When Sn₂AuMg₄ (Cmmm) is calculated with r²SCAN, the partial DOS of Au 5d states at EF per eV and Au atom is 0.057, the partial DOS of Sn 5s states at EF per eV and Sn atom is 0.042 and the partial DOS of Sn 5p states at EF per eV and Sn atom is 0.70.
We ran r²SCAN on Y3Ir2Ga (P4/mmm) and found that its partial DOS of Y 4d states at EF per eV and Y atom is 0.26, its partial DOS of Ir 5d states at EF per eV and Ir atom is 0.54, its partial DOS of Ga 4s states at EF per eV and Ga atom is 0.043 and its partial DOS of Ga 4p states at EF per eV and Ga atom is 0.30.
We ran r²SCAN on Li2Cr3PaN6 (C2/m) and found that its partial DOS of Cr 3d states at EF per eV and Cr atom is 0.42, its partial DOS of Pa 6d states at EF per eV and Pa atom is 0.019, its partial DOS of Pa 5f states at EF per eV and Pa atom is 0.12 and its partial DOS of N 2p states at EF per eV and N atom is 0.17.
We ran r²SCAN on Ag₆LaSr₂ (P6/mmm) and found that its partial DOS of Sr 4d states at EF per eV and Sr atom is 0.51, its partial DOS of La 5d states at EF per eV and La atom is 1.23, its partial DOS of La 4f states at EF per eV and La atom is 0.14 and its partial DOS of Ag 4d states at EF per eV and Ag atom is 0.028.